Simulation summary

- BaPtZn (11-20) surface (P6$_{3}$/mmc), 6.6 Å thick: optPBE-vdW (remark: doubtful: it includes the strain energy of another functional's geometry) surface energy γ 0.77 J m⁻²
- PtPd$_{4}$Cu$_{3}$ (Pmma), $\mathrm{V_{Pt}}^{0}$ center, supercell size: 32 atoms: BEEF-vdW density of states within about 0.4 eV of the Fermi energy 0.956 states/eV per atom
- Ga$_{3}$B$_{2}$As$_{5}$ (Imm2), $\mathrm{V_{As}}^{0}$ center (next to 2 B and 2 Ga), supercell size: 50 atoms: DFT (r2SCAN) total spin moment m$_{s}$ of the cell 1 Bohr magnetons, largest local spin magnetic moment μ$_{spin}$ 0.258 Bohr magnetons
- Rb$_{2}$K$_{2}$HgP$_{2}$ (R-3m), $\mathrm{Ag_{Hg}}$ center, 1 out of 4: hybrid DFT (HSE06) calculated widest DOS gap near the Fermi level E$_{F}$ 0.774 eV, total spin moment m$_{s}$ of the cell 1 Bohr magnetons, largest local spin magnetic moment μ$_{spin}$ 0.172 Bohr magnetons